Simulation summary

According to GW (G0W0 from HSE06), tetragonal CaTiO3 (I4/mcm) (+1.5% uniaxial strain along [110], other dimensions held) has a calculated electronic band gap of 4.26 eV. As measured, unstrained CaTiO3 (orthorhombic, Pnma) has a band gap of 3.6 eV. According to r2SCAN, the tungsten ruthenium sulfide W3RuS4 (P-1) has a density of 10.02 g/cc, an average distance from each atom to its closest neighbor of 2.372 Å, an a of 6.391 Å, a b-axis length of 6.416 Å, a lattice parameter c of 6.480 Å and an average Ru-site bond length (6 nearest neighbors) of 2.469 Å. At the HSE06+D3 level, C5H11NO5 (Cc) shows a calculated electronic band gap of 7.02 eV. According to PET-OMat-S (machine-learned potential), SnGe5Te6 (P2/m) has a bulk modulus K of 43 GPa. According to HSE06, the lead aluminum niobium oxide Pb2AlNbO6 (Fm-3m) has a calculated electronic band gap of 3.67 eV. According to r2SCAN, Ta3VO8 (I-42m) has a density of electronic states g(E) within roughly 0.4 eV on either side of the Fermi level of 0.332 states/eV per atom, a spin polarisation in the vicinity of the Fermi level of 96.31 % and a maximum spin magnetic moment on a single atom of 2.063 μ_B. According to r2SCAN, the manganese palladium silicide Mn2Pd5Si (Pbam) (remark: not the ground state) has a density of 9.558 g/cc, an average distance from each atom to its closest neighbor of 2.559 Å, an a of 5.425 Å, a b-axis length of 10.52 Å, a lattice parameter c of 4.080 Å and an average Pd-site bond length (12 nearest neighbors) of 2.771 Å. At the r²SCAN+D3(BJ)-ATM level, TiAlRu (Pmma) shows a cell volume per atom of 14.9 Å^3/atom.